Calculated properties

Within DD-PBE0 on HSE06 geometries, Sb on Si's site next to interstitial N in diamond cubic Si in Fd-3m (charge +1, spin 1/2, about Cs symmetry, nucleus: Si with 3 Si at 2.34 to 2.36 Å and 1 Sb at 2.66 Å, 5.89 Å from the atom with the most spin) (remark: sensitive to the k-mesh) is found to have a Voronoi spin population of the atom of 0.103 electrons.